Calculated properties

Within r²SCAN+rVV10 and r²SCAN, Sn2Cd2AsP3 (C2) is found to have a hole polaron mass of 0.28 m_e. ZnTaO3 (P-1) was studied in DFT (r2SCAN), where its hole polaron mass equals 2.5 m_e. Within r²SCAN+rVV10 and r²SCAN, In3PS3 (Pmn21) is found to have a hole polaron mass of 3.4 m_e. Ga2Ag2Te3Se (C2) was studied in r²SCAN+rVV10 and r²SCAN, where its hole polaron mass equals 0.28 m_e. Within DFT (r2SCAN), WZn2SrN4 (I-42m) is found to have a hole polaron mass of 1.6 m_e. ZnIn3AsSe4 (P1) was studied in r²SCAN+rVV10 and r²SCAN, where its hole polaron mass equals 0.58 m_e. ThCl4 (I41/amd) was studied in r²SCAN+rVV10 and r²SCAN, where its hole polaron mass equals 3.2 m_e. Within DFT (r2SCAN), Ti3Zn2O8 (C2/m) is found to have a hole polaron mass of 5.4 m_e. Within DFT (r2SCAN), FeB2 (Pnma) is found to have a hole polaron mass of 1.0 m_e. Within DFT (r2SCAN), Sr2Zn2O2SeS (P3m1) is found to have a hole polaron mass of 1.9 m_e. Within DFT (r2SCAN), Ga2SbP (I-42d) is found to have a hole polaron mass of 0.32 m_e. Ag4TiTe4 (I-42m) was studied in r²SCAN+rVV10 and r²SCAN, where its hole polaron mass equals 0.97 m_e. Within DFT (r2SCAN), Al4ZnAs4Se (R3m) is found to have a hole polaron mass of 0.93 m_e. Ag2MgSnS4 (I-4) was studied in DFT (r2SCAN), where its hole polaron mass equals 1.2 m_e. SnCdAg2Se2S2 (C2) was studied in r²SCAN+rVV10 and r²SCAN, where its hole polaron mass equals 0.87 m_e. Within DFT (r2SCAN), Cu2CaO4 (Pmna) is found to have a hole polaron mass of 5.6 m_e. CaSc2HfS6 (R3) was studied in DFT (r2SCAN), where its hole polaron mass equals 0.93 m_e. Within r²SCAN+rVV10 and r²SCAN, ZnMgTe2 (Pmc21) is found to have a hole polaron mass of 0.94 m_e. CdSiSb2 (I-42d) was studied in r²SCAN+rVV10 and r²SCAN, where its hole polaron mass equals 0.13 m_e. Cd2TeSe (I-42d) was studied in r²SCAN+rVV10 and r²SCAN, where its hole polaron mass equals 0.61 m_e. ZnCd3Te4 (I-42m) was studied in r²SCAN+rVV10 and r²SCAN, where its hole polaron mass equals 0.63 m_e. HgCdS2 (P3m1) was studied in r²SCAN+rVV10 and r²SCAN, where its hole polaron mass equals 1.1 m_e. Sn2Ba3P4 (P21/c) was studied in r²SCAN+rVV10 and r²SCAN, where its hole polaron mass equals 1.9 m_e. Zn4CdTe4S (Imm2) was studied in r²SCAN+rVV10 and r²SCAN, where its hole polaron mass equals 0.39 m_e.